Within DD-PBE0 on HSE06 geometries, a pair made of interstitial Be and a substitutional Mn impurity at the Ga site in wurtzite gallium mononitride (P63mc, hexagonal) (charge +2, spin 2, about Cs symmetry, nucleus: Ga with 4 N at 1.94 to 1.98 Å, 3.22 Å from the atom with the most spin) (remark: the isotropic part lacks core polarization) is found to have an isotropic hf interaction constant a of ⁶⁹Ga of 17.8 MHz and a dipolar hyperfine coupling T(⁶⁹Ga) (A∥ = A_iso + 2T) of 0.88 MHz.